formula, space group, case, theory, remark, energy of substitution [eV]
HfRu2Si2, I4/mmm, "Ge substituting for Si, 1 in 10", PET-OMat-S (machine-learned potential), -, 0.91
orthorhombic Pt2PdGe, "Fmmm, orthorhombic", "Cu on the Pt site (13-fold site), site fraction 1/16", PET-OMat-S (machine-learned potential), -, 0.22
rhombohedral V3Mo4, "R-3, rhombohedral", "Cr on the Mo site (next to 2 Mo and 6 V), site fraction 1/16", LDA, doubtful: it includes the strain energy of another functional's geometry, 0.31
tetragonal Mn3N2 (trimanganese dinitride), "P4/mmm, tetragonal", "Ge on the Mn site (5-fold site), site fraction 1/24", r²SCAN, -, 3.19